PrScGe (I4/mmm, No. 139) by r²SCAN -> plasma energy 2.20 eV, Fermi-surface rms average of vF 3.09 ×10⁵ m/s, resistivity–mean free path product (ρλ) 33.9 ×10⁻¹⁶ Ω m², ωp,min 1.50 eV, maximum plasma frequency 2.47 eV, ρ0λ along the best axis 26.7 ×10⁻¹⁶ Ω m²
CaPt₃Al₆ (P2₁/m, No. 11) by r²SCAN -> plasma energy 3.96 eV, Fermi-surface rms average of vF 6.24 ×10⁵ m/s, resistivity–mean free path product (ρλ) 20.8 ×10⁻¹⁶ Ω m², ωp,min 2.94 eV, maximum plasma frequency 5.08 eV, ρ0λ along the best axis 13.3 ×10⁻¹⁶ Ω m²